DFT results

Within r2SCAN+D3(BJ)-ATM, a sheet of Sb4S3Te3 [Cm] (1 layer) (remark: doubtful: it includes the strain energy of another functional's geometry) is found to have a ΔHf of -0.14 eV atom⁻¹.

Within DFT (LDA), a (100) slab of NaFeAs (sodium iron arsenide) [P4/nmm, No. 129] (9.7 Å thick layer) (remark: doubtful: it includes the strain energy of another functional's geometry) is found to have a surface energy per unit area of 1.27 J/m2.